Relaxed structures from a DFT study of the reaction SiH3N(CH3)2* → N(CH3)2* + SiH3* on Si-terminated NiSi2(111) precovered with 5.2 CH2CHCH2 per nm²

They can include metastable forms and reference structures, such as a clean host or a free molecule. Learned potentials proposed many of the starting structures, and made any amorphous part.

A slab (C18H30Ni36Si72), relaxed in rev-vdW-DF2 with the first 54 atoms held:
156
Lattice="11.5344 0 0 -5.7672 9.9891 0 0 0 32.5" pbc="T T F"
Si 0 2.22 6
Si 3.845 2.22 6
Si 7.69 2.22 6
Si -1.922 5.55 6
Si 1.922 5.55 6
Si 5.767 5.55 6
Si -3.845 8.879 6
Si 0 8.879 6
Si 3.845 8.879 6
Ni 1.922 1.11 6.785
Ni 5.767 1.11 6.785
Ni 9.612 1.11 6.785
Ni 0 4.44 6.785
Ni 3.845 4.44 6.785
Ni 7.69 4.44 6.785
Ni -1.922 7.769 6.785
Ni 1.922 7.769 6.785
Ni 5.767 7.769 6.785
Si 0 0 7.57
Si 3.845 0 7.57
Si 7.69 0 7.57
Si -1.922 3.33 7.57
Si 1.922 3.33 7.57
Si 5.767 3.33 7.57
Si -3.845 6.659 7.57
Si 0 6.659 7.57
Si 3.845 6.659 7.57
Si 1.922 1.11 9.139
Si 5.767 1.11 9.139
Si 9.612 1.11 9.139
Si 0 4.44 9.139
Si 3.845 4.44 9.139
Si 7.69 4.44 9.139
Si -1.922 7.769 9.139
Si 1.922 7.769 9.139
Si 5.767 7.769 9.139
Ni 0 0 9.924
Ni 3.845 0 9.924
Ni 7.69 0 9.924
Ni -1.922 3.33 9.924
Ni 1.922 3.33 9.924
Ni 5.767 3.33 9.924
Ni -3.845 6.659 9.924
Ni 0 6.659 9.924
Ni 3.845 6.659 9.924
Si 0 2.22 10.709
Si 3.845 2.22 10.709
Si 7.69 2.22 10.709
Si -1.922 5.55 10.709
Si 1.922 5.55 10.709
Si 5.767 5.55 10.709
Si -3.845 8.879 10.709
Si 0 8.879 10.709
Si 3.845 8.879 10.709
Si -1.895 3.328 12.305
Si 1.934 3.331 12.289
Si 5.817 3.322 12.278
Si -3.808 6.644 12.286
Si -0.005 6.625 12.308
Si 3.863 6.653 12.294
Si -5.748 9.987 12.297
Si -1.895 9.963 12.279
Si 1.951 9.965 12.298
Ni 3.875 2.211 12.999
Ni 7.733 2.208 13.035
Ni 1.929 5.539 13.042
Ni 5.811 5.538 13.005
Ni 0.011 8.842 13.032
Ni -3.811 8.865 13.032
Ni 0.028 2.228 13.051
Ni -1.926 5.522 13.101
Ni 3.877 8.87 13.051
Si 1.945 1.097 13.746
Si 5.804 1.089 13.726
Si 3.878 4.446 13.734
Si 9.643 1.111 13.842
Si 5.805 7.742 13.798
Si 1.941 7.757 13.815
Si 0.011 4.439 13.904
Si 7.694 4.404 13.924
Si -1.902 7.747 13.878
Si 3.89 2.208 15.371
Si 5.805 5.524 15.439
Si 7.752 2.181 15.519
Si 1.93 5.546 15.528
Si 0.023 8.823 15.509
Si -3.812 8.876 15.462
Si 3.897 8.862 15.513
Si 0.036 2.243 15.555
Si -1.935 5.507 15.586
Ni 5.833 1.059 15.941
Ni 1.967 1.123 15.98
Ni 3.881 4.458 15.953
Ni 5.82 7.739 16.042
Ni 9.697 1.087 16.101
Ni 1.961 7.764 16.065
Ni 0.022 4.439 16.183
Ni 7.64 4.37 16.219
Ni -1.923 7.762 16.155
Si 3.9 0.085 16.883
Si 2.052 3.308 16.92
Si 3.899 6.642 16.868
Si 7.68 6.64 16.945
Si -5.666 9.969 16.901
Si 1.975 9.977 16.916
Si 9.602 3.29 17.049
Si 0.026 6.671 17.024
Si 5.437 3.089 17.117
C 4.001 0.863 18.646
C 4.217 2.397 18.651
C 2.856 3.134 18.671
C 7.496 0.382 18.793
H 7.454 1.489 18.773
C 3.826 6.603 18.791
H -4.552 8.886 18.82
C -5.42 9.568 18.768
C 0.119 7.033 18.936
C 9.547 3.291 18.995
H 2.924 5.997 18.985
H 0.248 8.124 18.957
H 5.244 8.924 18.982
H 6.488 0.045 19.064
H 2.975 4.15 19.071
H 4.798 0.357 19.208
H 3.062 0.635 19.176
H 5.373 5.062 19.153
H 3.585 7.614 19.15
H 9.634 2.252 19.336
H 2.165 2.604 19.347
H -1.047 3.804 19.263
H 8.128 4.956 19.297
H 1.061 6.583 19.285
C 5.001 6.032 19.507
H -0.068 1.599 19.604
H 4.764 2.661 19.575
C 8.372 3.945 19.64
H 9.508 0.217 19.68
H -2.174 8.399 19.718
C 0.453 0.657 19.798
C -1.021 6.614 19.786
C 2.697 9.912 19.82
C -2.082 7.375 20.087
H -0.982 5.599 20.189
C 5.615 6.615 20.543
C 7.618 3.379 20.592
H -2.888 7.002 20.719
C 1.128 0.536 20.947
H 5.289 7.58 20.937
C 2.378 9.211 20.915
H 7.826 2.377 20.975
H 6.769 3.906 21.032
H 6.466 6.144 21.038
H 1.351 8.893 21.116
H -4.09 9.612 21.197
H 3.136 8.928 21.647
H 1.159 1.347 21.677
